Simulation summary

According to r²SCAN, Zn segregant at the Ti-terminated Cu(111)/TiN(111) coincidence interface (one solute atom per 0.66 nm², matched at 4:3 surface cells, rotated by 30°, TiN strained by -2.4% and -2.4%) (remark: this method missed its lab check; an idealized interface, with no sites tried inside the TiN; the conductor would break within itself first) has a Rice-Wang ΔW_sep per solute, solute retained on the cleaved Cu surface (< 0 embrittling) of -0.17 eV and a segregation-induced change in ideal work of fracture per unit area, solute ending up on the Cu fracture surface of -0.04 J m-2.
According to ωB97M-V/SMD//B3LYP-D4, the oxidation by aqueous H2O2 of the Si–Si bond in silicon modeled as a SiH2(OH)–Si(SiH3)3 cluster (3 further explicit waters, etchant at 1 mol/L, multistep oxidation) (remark: this method missed its lab check) has a Δ‡G at 25 °C (greatest increase from the reactants or any preceding local minimum) of 86.0 kJ/mol, a log10 k (Eyring, per bond, k in s⁻¹, 25 °C, 1 M etchant) of -2.3 and a log10 of the bimolecular Eyring rate constant per bond (L mol⁻¹ s⁻¹, 25 °C, dilute limit) of -2.3.
At the rev-vdW-DF2//r²SCAN+rVV10 level, butanal adsorbed on amorphous Si3N4 with 4.3 NH2 and 4.3 NH per nm² (coverage 0.86 per nm², reacted: its O on 1 Si, 1 of its C on 1 N, inserted into a surface bond, and in the surface 1 Si-N bond opened) (remark: not checked against measurements; one small patch, and a learned potential made the glass; the surface is metastable, as it has a lower form; other products may be lower) shows a reactive chemisorption energy, gas-phase reference (negative = exothermic) of -1.49 eV.
According to PBEsol ΔSCF on r²SCAN+rVV10 geometries, an O atom (bonded to C) of intact adsorbed CO2 on bare Si(100), with buckled dimers (p(2×2)) (coverage 0.85 per nm²) (remark: not checked against measurements; less sure, as electrons probably drifted into a level that the hole pulls down) has an O 1s binding energy shift relative to O bonded to C in gas-phase CO2 of -5.25 eV.
At the RPBE level, interfacial Si in the Mo(110)/SiO2(0001) coincidence interface (crystalline SiO2, α-quartz structure, O-terminated) (one solute atom per 1.19 nm², matched at 17:6 surface cells, rotated by 4.7°, SiO2 strained by -0.9% and -4.3%) (remark: the same calculation in r2SCAN missed its lab check; an idealized interface, with no sites tried inside the SiO2; the partner has distorted; the conductor would break within itself first; the fracture surfaces are metastable; the bare oxygen-rich face may have a lower form) shows a Rice-Wang ΔW_sep per solute, solute retained on the cleaved Mo surface (< 0 embrittling) of -0.59 eV.
According to ωB97M-V//ωB97X-D3(BJ), the gas-phase dissociative electron attachment e⁻ + AlMe2(NiPr2) → AlMe2⁻ + NiPr2 (remark: not checked against measurements) has a 0 K thermochemical limit for the reaction of 3.15 eV.
According to CCSD(T)//ωB97X-D3(BJ), electron-impact cracking of GaBr3(CO) gas to GaBr2(CO)⁺ + Br + 2e⁻ (remark: not checked against measurements) has a 0 K thermochemical limit for the reaction of 10.88 eV.
At the RPBE-D3//r²SCAN+rVV10 level, atomic N/GaN(10-10), clean surface (coverage 1.01 per nm², reacted: N2 (with N from the surface, unbound)) (remark: not checked against measurements; other products may be lower) shows a reactive chemisorption energy, gas-phase reference (negative = exothermic) of -4.16 eV.
At the ωB97X-D3(BJ) level, gaseous AlH (name: aluminium monohydride) shows a net atomic charge of aluminum in the Hirshfeld scheme of 0.22 e and a net atomic charge of hydrogen in the Hirshfeld scheme of -0.22 e.
At the DD-r²SCAN level, B on Al's site next to Ge on Al's site in wurtzite AlN (P63mc) (in its lowest form at each charge) (remark: not checked against measurements) shows a lowest principal elastic dipole moment at charge -1 and E_F = E_v (positive sign: defect expands the lattice) of -3.1 eV, an intermediate principal value of the force dipole tensor (elastic dipole, positive for dilation of the crystal) in the -1 charge state, E_F at the valence band top of -0.4 eV and a largest principal value of the elastic dipole tensor in charge state -1 with the Fermi level at the VBM (positive for lattice expansion) of 18.3 eV.
At the ωB97M-V/SMD//B3LYP-D4 level, the intermediate in the aqueous cleavage of the Si-O bond of Si(CH2NH2)(OH)2-OSiH3 (a cluster model of a low-k film or a silane's monolayer) by water (3 further explicit waters, in pure water, associative path; at this point: adduct) shows a Wiberg bond order (WBO) of the silicon–oxygen bond to the leaving group of 0.53, an intrinsic atomic orbital (IAO) charge on the Si center of 1.78 e and a net atomic charge of the leaving O from IAO population analysis of -1.04 e.
According to HSE06, O-site vacancy in 1:2 Ga:Zn amorphous oxide (cation atomic ratio) (mean over sites) (remark: a learned potential made the glass; probably too shallow; leaves out levels buried in the valence band, so may be too shallow) has an E_d − E_C (filled KS defect level), q = 0 of -1.85 eV.
At the ωB97M-V//ωB97X-D3(BJ) level, gaseous GeBr (name: bromogermylidyne radical) (remark: not checked against measurements) shows a vertical IP of 7.38 eV, an adiabatic ionisation potential (AIP) of 7.26 eV, an electron affinity at the fixed neutral geometry of 1.14 eV, an adiabatic electron affinity EA_ad of 1.32 eV and a first VDE of the corresponding monoanion of 1.46 eV.
According to DD-PBE0 on HSE06 geometries, a vacancy on the O sublattice paired with a Sn-for-Hf substitution in monoclinic HfO2 (P21/c) (charge -1, spin 1/2, on the O site with 3 Hf at a mean 2.08 Å, about C1 symmetry, nucleus: O with 3 Hf at 2.07 to 2.18 Å, 2.53 Å from the atom with the most spin) has an isotropic ¹⁷O HFCC of -30.3 MHz, a uniaxial hyperfine constant b of the oxygen-17 nucleus (A∥ = a + 2b) of -2.74 MHz, a C_Q(¹⁷O) of -1.19 MHz and a spin-up minus spin-down electron count in the atom's Voronoi cell of 0.032 electrons.
According to r²SCAN with HSE06 band edges, interstitial W in β-Ga2O3 (remark: a lower state may be missing; a further charge may be stable) has a q_max (stable charge states) of 6 e and a lowest stable charge state q of 1 e.
According to PBEsol, He_i diffusion in W (Im-3m) (path: the lowest for long-range travel) (remark: this method missed its lab check) has a migration energy E_m at ΔV/V_0 = -1.5% (hydrostatic) of 0.085 eV, a migration energy E_m at ΔV/V_0 = +1.5% (hydrostatic) of 0.069 eV, a migration energy at -2% biaxial strain in the (110) plane for the most favorable orientation of 0.059 eV, a migration energy at +2% biaxial strain in the (110) plane for the most favorable orientation of 0.022 eV, a minimum hopping barrier among orientations at ε = -1% under uniaxial stress σ ∥ [100] of 0.077 eV and a minimum hopping barrier among orientations at ε = +1% under uniaxial stress σ ∥ [100] of 0.064 eV.